Relaxed structures from a DFT study of an ordered monolayer of the alcohol C4H10O (R-OH → RO* + H*, R = butyl, H* on a surface anion) on bare anatase TiO2(101)

They can include metastable forms, forms that only their symmetry keeps from distorting, and reference structures, such as a clean host or a free molecule. Many lattices were held, and may come from another functional. Learned potentials proposed many of the starting structures, and made any amorphous part.

A slab (8 C, 20 H, 50 O and 24 Ti atoms), relaxed in rev-vdW-DF2 with the first 18 atoms held:
102
Lattice="-9.4376 5.1237 0 -1.8875 -5.1237 0 0 0 36" pbc="T T F"
O -1.889 -3.598 1
O -7.552 1.525 1
O -3.777 1.525 1
O -7.552 -1.496 1.66
O -3.777 -1.496 1.66
O -9.44 3.627 1.66
Ti -5.664 -2.004 1.879
Ti -1.889 -2.004 1.879
Ti -7.551 3.12 1.879
Ti -1.89 -4.779 2.408
O -9.439 -0.04 2.402
O -5.664 -0.04 2.402
O -1.889 -0.04 2.402
Ti -7.552 0.345 2.408
Ti -3.777 0.345 2.408
O -5.664 -2.953 3.378
O -1.889 -2.953 3.378
O -7.552 2.171 3.378
O -7.548 -0.092 4.468
O -3.777 -0.095 4.481
O -9.438 5.034 4.47
Ti -1.89 -3.465 5.338
Ti -3.775 1.639 5.335
Ti -7.549 1.657 5.339
O -3.777 -3.064 5.398
O -9.438 2.065 5.391
O -5.661 2.062 5.393
O -5.662 -1.563 5.977
O -1.889 -1.563 5.975
Ti -7.545 -1.178 6.029
O -7.549 3.563 5.975
Ti -9.439 3.946 6.032
Ti -3.78 -1.19 6.068
O -1.893 -4.508 6.888
O -7.549 0.613 6.883
O -3.771 0.609 6.897
O -7.54 -1.602 8.01
O -3.773 -1.617 8.044
O -9.446 3.524 8.007
Ti -1.888 -4.927 8.859
Ti -7.546 0.189 8.862
Ti -3.773 0.16 8.854
O -9.436 0.578 8.914
O -5.658 0.575 8.92
O -1.89 0.566 8.949
O -5.661 -3.062 9.534
O -1.888 -3.06 9.528
O -7.546 2.073 9.493
Ti -9.434 2.476 9.553
Ti -5.653 2.475 9.557
Ti -3.784 -2.682 9.658
O -7.549 -0.886 10.422
O -3.791 -0.888 10.441
O -9.425 4.235 10.418
O -9.415 1.998 11.512
O -5.684 1.992 11.518
O -3.768 -3.132 11.609
Ti -3.76 -1.29 12.429
O -1.886 -0.872 12.445
Ti -7.556 -1.294 12.473
O -9.435 -0.895 12.463
O -5.668 -0.899 12.47
Ti -9.449 3.854 12.451
Ti -9.427 1.071 13.032
Ti -5.667 1.051 13.032
O -1.865 -4.567 13.266
Ti -3.78 -4.08 13.257
O -7.552 0.537 13.305
O -3.796 0.556 13.279
O -9.448 2.683 13.909
O -5.664 2.667 13.919
O -3.77 -2.369 13.966
O -1.913 0.268 15.224
H -5.895 -0.669 15.348
H -3.943 -1.623 15.431
H -9.411 4.765 15.526
H -2.805 -0.067 15.6
H -7.428 1.183 15.925
C -0.834 -0.062 16.141
H -4.917 1.565 16.078
O -3.987 -0.934 16.16
C -5.364 -0.53 16.312
H -6.601 3.474 16.436
H -2.108 -3.148 16.452
H -1.159 -0.946 16.718
C -5.461 0.91 16.784
C -6.919 1.372 16.888
H -5.855 -1.208 17.037
C -2.384 -4.027 17.064
C -7.05 2.856 17.23
H -8.108 3.148 17.329
H -4.402 -3.372 17.464
H -10.913 0.81 17.631
H -7.445 0.761 17.645
H -4.959 1.007 17.765
C -3.509 -3.673 18.038
H -6.543 3.096 18.18
H -2.904 -1.63 18.462
H -1.904 0.542 18.602
C -3.128 -2.558 19.009
H -2.239 -2.832 19.602
H -3.945 -2.341 19.715
